formula; space group; case; theory; isotropic ¹⁴N hfcc [MHz]; dipolar hyperfine coupling T of ¹⁴N (A∥ = A_iso + 2T) [MHz]; ¹⁴N quadrupole coupling constant e²qQ/h [MHz]; net spin within the atom's Voronoi cell [electrons]
wurtzite GaN; P63mc; Cd on Ga's site next to Fe on Ga's site, charge -1, spin 5/2, about Cs symmetry, nucleus: N with 1 Fe at 1.90 Å, 2 Ga at 1.90 Å and 1 Cd at 2.19 Å, 1.9 Å from the atom with the most spin; PBEsol on HSE06 geometries; 5.47; 0.72; 0.60; 0.267
wurtzite AlN; P63mc; Au on Al's site, charge -1, spin 1/2, about C3v symmetry, nucleus: N with 3 Al at 1.86 Å and 1 Au at 2.15 Å, 2.15 Å from the atom with the most spin; PBEsol on HSE06 geometries; 16.2; 13.3; 3.36; 0.269